First-principles data

LDA run on YBiO₄ in #13 (remark: doubtful: it includes the strain energy of another functional's geometry) finished: E_f = -2.42 eV atom⁻¹
PET-MAD-S 1.6+D3(BJ) (machine-learned potential) run on In₈P₇As in #216 finished: E_f = -0.36 eV atom⁻¹
LAK run on Cd₂Mg₂S₃Se in #38 (remark: doubtful: it includes the strain energy of another functional's geometry) finished: E_f = -1.26 eV atom⁻¹
PBEsol run on TaVPt₂Al₂ in #115 finished: E_f = -0.55 eV atom⁻¹
PBEsol run on In3Al3P5As in P3m1 finished: E_f = -0.34 eV atom⁻¹
PET-MAD-S 1.6 (machine-learned potential) run on Sc2CS in P63/mmc finished: E_f = -1.59 eV atom⁻¹
PET-OMat-S (machine-learned potential) run on TaWMoAs₃ in #146 finished: E_f = -0.18 eV atom⁻¹
rVV10 run on Zr₂NbCo₂ in #71 (remark: doubtful: it includes the strain energy of another functional's geometry) finished: E_f = -0.24 eV atom⁻¹
vdW-DF3-opt2 run on CsGeSb in P3m1 finished: E_f = -0.31 eV atom⁻¹
PBEsol run on Fr₃CsPt₂H₄ in #38 finished: E_f = -0.26 eV atom⁻¹
r2SCAN+SOC run on TiTaNbIr in #216 finished: E_f = -0.54 eV atom⁻¹
MACE-MPA-0 (machine-learned potential) run on Mg2La2CuAgP4 in Cm finished: E_f = -0.91 eV atom⁻¹
optPBE-vdW run on Cu2ZnAl2Se5 in Cm finished: E_f = -0.67 eV atom⁻¹
PBEsol run on BaZnSi₃ in #119 finished: E_f = -0.24 eV atom⁻¹
PBEsol run on Zr₄AuCu in #65 finished: E_f = -0.28 eV atom⁻¹
PET-OMAD-S (machine-learned potential) run on CdHgZn₃Se₅ in #160 finished: E_f = -0.53 eV atom⁻¹
r²SCAN run on Sr₂PtAuN in #123 finished: E_f = -0.79 eV atom⁻¹
HSE06 run on Ni2Si in P4/nmm (remark: doubtful: it includes the strain energy of another functional's geometry) finished: E_f = -0.52 eV atom⁻¹; vs measured: Ni2Si (δ, orthorhombic, Pnma): formation enthalpy -33.6 kcal/mol, or -0.486 eV/atom
LAK run on Ba3CaBe2N4 in Amm2 finished: E_f = -0.82 eV atom⁻¹
r²SCAN run on Rb₂PoBr₆ in #87 finished: E_f = -1.39 eV atom⁻¹
WC run on BaAg₂As₂ in #139 finished: E_f = -0.56 eV atom⁻¹
BEEF-vdW run on Cd₃Sc₃P₃SeS₂ in #8 finished: E_f = -0.88 eV atom⁻¹
MACE-MPA-0 (machine-learned potential) run on Mn₃SnAs in #115 (remark: doubtful: it relaxed to a cell whose proportions differ from the given one's by over 8%) finished: E_f = 0.21 eV atom⁻¹
PET-OMat-S (machine-learned potential) run on MgBe2P2 in P-3m1 finished: E_f = -0.49 eV atom⁻¹
PBEsol run on ZrTi3Si4 in Cm (remark: doubtful: it relaxed to a cell whose proportions differ from the given one's by over 8%) finished: E_f = -0.86 eV atom⁻¹
r²SCAN run on Pt₂AgS₃ in #164 finished: E_f = -0.44 eV atom⁻¹
PET-MAD-S 1.6+D3(BJ) (machine-learned potential) run on CdBiSbF8 in Cm finished: E_f = -2.52 eV atom⁻¹
PBEsol run on MgHg₂Zn₂Se₅ in #119 finished: E_f = -0.57 eV atom⁻¹
HSE06 run on Cu₃AuSn₄Sb₄ in #215 finished: E_f = 0.05 eV atom⁻¹
HSE06 run on Pd3Cu2AuIn6 in R-3 finished: E_f = -0.33 eV atom⁻¹
MACE-MPA-0 (machine-learned potential) run on Ba₂MoCuN in #123 finished: E_f = 0.03 eV atom⁻¹
HSE06 run on Sc6AlSn in P4/mmm (remark: doubtful: it includes the strain energy of another functional's geometry) finished: E_f = -0.34 eV atom⁻¹